compound	case	method	remark	result
clean W(110)	surface W atom (bonded to 10 W, and to C of the adsorbate; level with the adsorbate-free surface's top heavy atom; one of 2 alike) beside reacted InMe3 (split into CH3In (on W) and 2 × CH3 (on W)), adsorption density 0.88 nm⁻²	r²SCAN ΔSCF on r²SCAN+rVV10 geometries	its lab check passed, but had no case like this; other products may be lower	core-level W 4f7/2 binding energy (from the Fermi level, calibrated to one measured line) 31.19 eV; core-level W 4f7/2 binding-energy shift (relative to the substrate's own line) -0.20 eV; initial-state part of the W 4f7/2 shift (relative to the substrate's own line) -0.06 eV; final-state (screening) part of the W 4f7/2 shift (relative to the substrate's own line) -0.14 eV
W(110)–amorphous HfO₂–W(110) junction with O added at an areal density of 6.2 nm⁻²	mean line of the regular W atoms inside the electrode in a stack	r²SCAN ΔSCF	one small model of the interface; the stack has a lower, rebuilt form	core-level W 4f7/2 binding energy (from the Fermi level, calibrated to one measured line) 31.08 eV